Calculated properties

| Compound | Symmetry | Method | E_mix (ref. CuBiTe₃ and AuBiTe₃, both Cmc21) [meV/atom] |
|---|---|---|---|
| CuAuBi₂Te₆ | Cm, monoclinic | HSE06 | 1.288 |